Computed values

When Co4FePtNi12 (P-1) is calculated with r2SCAN, the electronic density of states near the Fermi level (within about 0.4 eV) is 0.933 states/eV per atom, the DOS spin polarization near E_F is -70.03 %, the largest local magnetic moment (spin contribution) is 3.092 μB and the enthalpy of mixing ΔH_mix from the C2/m end members Co2FeNi6 and Co2PtNi6 is 2.715 meV/atom.